At the DFT (r2SCAN) level, Pd₂Pa₃Si₄ (space group C2/m, No. 12) shows a mean Bader atomic volume of protactinium of 21.0 Å3, a mean Bader atomic volume of palladium of 20.1 Å3 and a mean Bader atomic volume of silicon of 17.4 Å3.
According to r2SCAN+rVV10, C₇H₇CeN₂O₈ (space group P1̄, No. 2) has a mean Bader atomic volume of cerium of 16.7 Å3, a mean Bader atomic volume of carbon of 7.5 Å3, a mean Bader atomic volume of oxygen of 15.8 Å3, a mean Bader atomic volume of nitrogen of 13.9 Å3 and a mean Bader atomic volume of hydrogen of 3.6 Å3.
At the DFT (r2SCAN) level, Cs₃Y₂N₉H₁₈ (space group R3̄c, No. 167) shows a mean Bader atomic volume of cesium of 36.6 Å3, a mean Bader atomic volume of yttrium of 13.3 Å3, a mean Bader atomic volume of nitrogen of 19.4 Å3 and a mean Bader atomic volume of hydrogen of 4.4 Å3.
According to DFT (r2SCAN), Ca2Y2Pd3 (space group R-3m) has a mean Bader atomic volume of calcium of 16.6 Å3, a mean Bader atomic volume of yttrium of 17.0 Å3 and a mean Bader atomic volume of palladium of 34.5 Å3.
At the r2SCAN+rVV10 level, GaSn4Se6 (space group Cc) shows a mean Bader atomic volume of gallium of 14.1 Å3, a mean Bader atomic volume of tin of 26.3 Å3 and a mean Bader atomic volume of selenium of 34.2 Å3.
At the DFT (r2SCAN) level, Pt₃PdBa₂Sb₄ (space group P4̄m2, No. 115) shows a mean Bader atomic volume of barium of 25.4 Å3, a mean Bader atomic volume of palladium of 21.5 Å3, a mean Bader atomic volume of platinum of 25.5 Å3 and a mean Bader atomic volume of antimony of 23.7 Å3.
At the r2SCAN+rVV10 level, NbHg₂F₆ (space group P3̄1m, No. 162) shows a mean Bader atomic volume of mercury of 26.4 Å3, a mean Bader atomic volume of niobium of 8.5 Å3 and a mean Bader atomic volume of fluorine of 14.0 Å3.
According to r2SCAN+U, MoAlZnO₄ (space group Cmcm, No. 63) has a mean Bader atomic volume of zinc of 10.4 Å3, a mean Bader atomic volume of aluminum of 3.6 Å3, a mean Bader atomic volume of molybdenum of 12.3 Å3 and a mean Bader atomic volume of oxygen of 13.2 Å3.